Simulation summary

Hf2TiGa in P4/mmm, #123 by r2SCAN meta-GGA => D(E_F) with spin-orbit interaction 0.78 per eV per atom
Y2TiPt9 in P4/mmm, #123 by r2SCAN meta-GGA => D(E_F) with spin-orbit interaction 0.63 per eV per atom, E_coh (SOC) 5.91 eV per atom
Ru2IrGa4 in I4/mmm, #139 by r2SCAN meta-GGA => D(E_F) with spin-orbit interaction 0.21 per eV per atom
PtAg3Au12 in P4/mmm by r2SCAN meta-GGA => D(E_F) with spin-orbit interaction 0.28 per eV per atom